Calculated properties

formula & case & method & result \\
\hline
centrosymmetric orthorhombic (Pbcn) HfO$_{2}$ with Co dopants on 6.25% of the metal sites and dopant-compensating vacancies on 3.12% of the O sites & stress-free, one quasi-random Hf30Co2O62 cell & r2SCAN+rVV10 & Q$_{Bader}$(Co), mean 1.36 e; Q$_{Bader}$(Hf), mean 2.73 e; Q$_{Bader}$(O), mean -1.36 e \\
cobalt-doped ZrO$_{2}$, antipolar orthorhombic phase (Pbca), 3.12% of cation sites doped, 1.56% of oxygen sites vacant as compensation & stress-free, one quasi-random Zr31CoO63 cell & r2SCAN+rVV10 & Q$_{Bader}$(Co), mean 1.36 e; Q$_{Bader}$(Zr), mean 2.69 e; Q$_{Bader}$(O), mean -1.34 e \\